When the reactant complex of the gas-phase ligand exchange Rh(C2H4)2Cp + AlCl3 → Rh(C2H4)2Cl + AlCpCl2 (singlet) is calculated with ωB97X-D3(BJ), the S_rel (298 K, 1 bar, separated reactants as zero) is -196.2 J/(mol K), the bond length d_Rh–Al of the additional bond between the two reacting species is 2.57 angstrom, the Mayer bond order of the extra rhodium–aluminum bond connecting the two reactant fragments is 0.39 and the Hirshfeld charge of the first reactant fragment is 0.48 e.

We ran ωB97X-D3(BJ) on gaseous Cl2⁺ (doublet, cation of: chlorine) and found that its zero-point energy is 0.043 eV and its vibrational frequency (harmonic) is 698 cm-1.

When an O–vacancy defect pair (O_N–V_N) in sinoite (disilicon dinitride oxide) (q = 0) is calculated with DFT-r2SCAN (remark: such values missed their lab check; the frozen core may make Si's shifts 10 to 20% too large), the ΔEB(Si 2p) w.r.t. perfect bulk (initial-state approx., 1 atom, 1.3 Å from defect center) is -0.35 eV, the ΔEB(Si 2p) w.r.t. perfect bulk (initial-state approx., 1 atom, 1.9 Å from defect center) is -0.16 eV, the ΔEB(Si 2p) w.r.t. perfect bulk (initial-state approx., 1 atom, 2.4 Å from defect center) is 0.14 eV, the ΔEB(Si 2p) w.r.t. perfect bulk (initial-state approx., 1 atom, 3.0 Å from defect center) is 0.20 eV, the ΔEB(Si 2p) w.r.t. perfect bulk (initial-state approx., 1 atom, 3.4 Å from defect center) is -0.66 eV and the ΔEB(Si 2p) w.r.t. perfect bulk (initial-state approx., 1 atom, 3.5 Å from defect center) is -0.19 eV.

We ran RPBE ΔSCF on r²SCAN+rVV10 geometries on a C atom (bonded to 3 H and C; 4.0 Å above the adsorbate-free surface's top heavy atom) of intact adsorbed iPrOH on clean NiAl(110) slab (adsorbed at an areal density of 1.08/nm²) (remark: its lab check passed, but had no case like this; the hole is probably overscreened in this small cell; a charge-transfer final state, so the main line may lie higher) and found that its EB(C 1s) (EF = 0, calibrated to one experimental line) is 286.00 eV.

We ran PBEsol (partly with r²SCAN force constants) + T-matrix and Boltzmann transport on Si on the N site (Si_N) in alpha-gallium(III) nitride (defects of charge -1 at 1 × 10²⁰ cm⁻³, no scattering by free electrons or holes) (remark: the same calculation in r2SCAN missed its lab check on dopants that give free carriers; the defect's scattering is probably a little low; the change in the bonds probably reaches beyond the atoms calculated) and found that its κL (⊥ c, 300 K) is 116 W m-1 K-1 and its κph(300 K) along c is 117 W m-1 K-1.

We ran rev-vdW-DF2 on r²SCAN+rVV10 geometries on one Mo atom on free-standing monolayer 1T-TiS2 with two S vacancies, one in each face and as close as they can be (remark: the same calculation in r2SCAN+rVV10 missed its lab check; the empty opening is metastable; a lower state that displaces an atom of the sheet isn't counted) and found that its binding energy at the global-minimum site with respect to the free atom, positive if bound is 4.99 eV and its relative energy of the deepest site (zero: adatom on pristine sheet) is 0.01 eV.

We ran r²SCAN ΔSCF on r²SCAN+rVV10 geometries on a Ni atom (bonded to 4 C, and to Al and 2 Ru of the surface) of intact adsorbed NiCp2 on clean RuAl(110) slab (adsorbed at an areal density of 1.00/nm²) (remark: not checked against measurements; partly dissociated, with a bond stretched by over 18%; less sure for a transition metal in a compound) and found that its work-function-corrected Ni 2p3/2 binding energy shift vs. Ni with 4 bonded C neighbours in Ni(CO)4 vapour (Φ of the adsorbate-free surface added) is -4.64 eV, its initial-state contribution to ΔCEBE(Ni 2p3/2) w.r.t. Ni bonded to 4 C in an isolated Ni(CO)4 molecule, with the work function φ of the adsorbate-free slab added is -2.02 eV and its screening contribution to the Ni 2p3/2 binding energy shift with respect to Ni bound to 4 C in gaseous Ni(CO)4, with the work function of the adsorbate-free surface added is -2.62 eV.

When the band of the wag of SiH2 bonded to two Si (mixed with the bend of SiH bonded to Cl and two Si; one mode per cell) at the reacting site before the step Cl* + H* → HCl(g) (with one atom from each of two neighbouring top atoms that aren't dimerised (SiH-Cl and SiH-H); each site atom also has an outer H) on (2×1) Si(001) with H termination everywhere else (A_cell = 2.4 nm²) is calculated with DFT-PBEsol, the harmonic frequency ω is 617 cm-1.

When interstitial Cl in C (Fd-3m) (charge -1, no free-carrier scattering) is calculated with r²SCAN + T-matrix and Boltzmann transport (remark: this method missed its lab check on dopants that give free carriers), the defect concentration giving ΔκL/κL,0 = −10% at 300 K is 1.5e+18 cm⁻³ and the defect concentration giving ΔκL/κL,0 = −50% at 300 K is 2e+19 cm⁻³.

We ran r²SCAN+rVV10 on the reaction O(surface) + 2 HF(g) → 2 F(surface) + H2O(g) on rearranged form of fluorinated monoclinic ZrO2(-111), with F, after replacing 1.5 O per nm² by 2 F each (1.33 nm² cell) (remark: not checked against measurements; a rebuilt layer, which a real surface needn't reach) and found that its integral reaction energy at this coverage, averaged from zero coverage is -1.29 eV and its mean energy of reaction for raising the coverage from 0.8 per nm² to this value is -1.26 eV.

We ran LAK on r²SCAN geometries on an O atom (bonded to 1 In, 2 Ga and 1 Zn; 3.69 Å from the defect) at interstitial H (charge -1; as H on metal; nearest metals Ga at 1.6 Å, Ga at 2.0 Å, In at 2.6 Å, Zn at 3.5 Å and Zn at 3.5 Å) in amorphous InGaZnO4 (cooled at 270 K/ps) (remark: such values missed their lab check; a learned potential made the glass; usually not the lowest form at this charge) and found that its NQCC C_Q for ¹⁷O is -2.84 MHz.

We ran HISS on a Ge dangling bond (backed by three Ge) near the interface of Al2O3 on Ge(001) (0.6 Å into the Ge from interface 2, the lower (001) face of Ge against Al2O3, total charge +1, reaction: Ge-H + H in a bond of the channel → bare Ge + H2) (remark: one path at one site in one model; an end point may not be fully relaxed; more than one step, with one saddle converged; not checked against measurements) and found that its saddle-point energy measured from the separated neutral dangling bond, H2 in vacuum and a hole at the valence band maximum of germanium is 1.11 eV.

When the aqueous conversion of [ZnI(H2O)5]⁺ (octahedral, singlet) to [ZnI(H2O)3]⁺ (tetrahedral, singlet) (H₂O(l) used to balance the equation) is calculated with LC-ωPBE-D3(BJ)/SMD//B3LYP-D4 with no outer waters (remark: not checked against measurements), the standard Gibbs energy change at 25 °C is -9.5 kJ mol⁻¹.

When the gas-phase oxygen atom transfer reaction RhCl3 + N2O → RhOCl3 + N2 is calculated with ωB97X-D3(BJ) (remark: a ground state's spin is unsure), the ΔS‡(298 K, 1 bar) relative to separated reactants on the singlet surface is -131.3 J/(mol K) and the ΔZPE‡ (singlet, relative to separated reactants) is -5.6 kJ mol⁻¹.

We ran DFT-r2SCAN on an O atom (bonded to 4 In at 2.08 to 2.21 Å) in a-In2O3 (quenched, defect-free, sample ID 2) (remark: such values missed their lab check; a learned potential made the glass) and found that its NQCC C_Q for ¹⁷O is 2.94 MHz and its asymmetry parameter η of the electric field gradient tensor is 0.36.

We ran DFT-PBEsol on the Σ17 (410)[001] symmetric tilt grain boundary in rutile TiO2 (remark: not checked against measurements; may depend on the cell's size) and found that its grain boundary energy per unit area is 1.057 J/m2.

We ran DFT-HSE06 on Re on the Hf site (Re_Hf) in hafnium dioxide (Pca2_1, no. 29) and found that its most positive thermodynamically stable charge state is 3 e and its lowest stable net charge is -3 e.

We ran PBEsol ΔSCF on HSE06 geometries on a Si atom (bonded to 4 O at 1.60 to 1.68 Å; 1.4 Å into the amorphous SiO2 from the SiO2/HfO2 interface nearest the channel's lower face) in a stack of HfO2/SiO2/Si(001) stack with Al doping in the dielectric (remark: atoms' shifts narrowly missed their lab check; one small model of the interface; the frozen core made Si's shifts 12% too large in test molecules; includes this model's interface dipole) and found that its silicon 2p binding energy minus its average over the interior of the Si layer is 4.13 eV, its initial-state component of the Si 2p chemical shift from the mean peak position inside the silicon is 2.04 eV and its final-state screening component of the Si 2p XPS shift from the mean line in the bulk-like region of the Si is 2.09 eV.

When Al vacancy in Al4Ca (I4/mmm) (the 4e Al site) is calculated with DFT-r2SCAN, the ΔV_rel, 180-site supercell is -17.1 Å^3 and the d_min(vacancy–Al) is 2.25 angstrom.

When C on the O site (C_O) in α-quartz silicon dioxide (P3_221, no. 154) (charge +2, atom: C with 1 O at 1.28 Å and 2 Si at 1.93 to 1.95 Å, part of the defect) is calculated with DFT-r2SCAN, the ground-state Bader charge of C is -0.18 e.

We ran r²SCAN+rVV10 on the reaction H(g) → H(surface) on H-covered Cu(111) at a coverage of 6.1 H atoms/nm², starting from the clean surface (A = 0.66 nm² per surface cell) (remark: this method missed its lab check) and found that its integral reaction energy at this coverage, averaged from zero coverage is -2.70 eV.

When the (10-13) twin boundary in WC-type WC is calculated with PBEsol + Landauer transport (remark: the same calculation in r2SCAN missed its lab check on pure metals' clean boundaries), the RA product is 9.07 fΩ m², the mean probability of electron backscattering at the interface is 71.2 % and the conductance per area from the Landauer formula is 0.07847 ×10¹⁵ S/m².

We ran DFT-r2SCAN on a free-standing 0.42 nm thick (110) film of RhAl (Pm-3m) (2 atomic layers, 300 K, current along [001]) (remark: not checked against measurements) and found that its Sharvin conductance per unit width is 4.76 G₀/nm, its G_ballistic/A is 0.876 ×10¹⁵ S/m², its ratio of ballistic conductance per cross-sectional area to that of the bulk is 1.87 and its CRTA conductivity divided by the bulk value at identical τ is 1.22.

We ran r²SCAN ΔSCF on r²SCAN+rVV10 geometries on a surface Ru atom (bonded to 2 H and 9 Ru; level with the adsorbate-free surface's top heavy atom) beside reacted SiH3(NEt2) (split into C4H10NSi (on Ru) and 3 × H (on Ru)) on bare Ru(0001) (coverage 0.99 per nm²) (remark: its lab check passed, but had no case like this; other products may be lower) and found that its EB(Ru 3d5/2) (EF = 0, calibrated to one experimental line) is 279.71 eV, its Ru 3d5/2 binding energy shift relative to the substrate peak is -0.28 eV, its initial-state term of ΔEB(Ru 3d5/2) relative to the substrate line is -0.22 eV and its Ru 3d5/2 core-level shift from the substrate line (final-state part only) is -0.06 eV.